Simulation summary

With ωB97X-D3(BJ), we obtain for gaseous IrF3Cl (name: chlorotrifluoroiridium) a max. bond angle F-Ir-F of 177 °.